{"compound": "MoO(OH)Br₂ adsorbate on the silicon-terminated (112) face of tetragonal-phase MoSi₂", "method": "RPBE//rev-vdW-DF2", "remark": "the same calculation in rev-vdW-DF2 missed its lab check; the surface itself rearranges", "E_form using solid Mo and HBr, H₂O and H₂ gases as references [eV]": -2.51}
{"compound": "interstitial Ca in amorphous SiO₂", "system": "electron chemical potential at midgap", "method": "r2SCAN meta-GGA", "remark": "not checked against measurements; a learned potential made the glass", "lowest-energy charge state [e]": 2}
{"compound": "clean Co(0001) surface", "system": "surface Co atom (bonded to 9 Co, and to O of the adsorbate; 0.1 Å above the adsorbate-free surface's top heavy atom; one of 6 alike) beside reacted O2 (split into 2 × O (on Co)), adsorbed at an areal density of 1.19/nm²", "method": "r2SCAN+rVV10", "remark": "other products may be lower", "lower end of the Co–Co bond-length range [Å]": 2.40, "longest Co–Co bond length [Å]": 2.57, "interatomic distance of the Co-O bond (substrate to adsorbate) [Å]": 1.85}
{"compound": "gas-phase dissociative electron attachment e⁻ + HfCpBr2 → HfCpBr + Br⁻", "method": "ωB97M-V//ωB97X-D3(BJ)", "remark": "not checked against measurements; a ground state's spin is unsure; spin-contaminated", "thermochemical threshold Eth(0 K) [eV]": 1.21}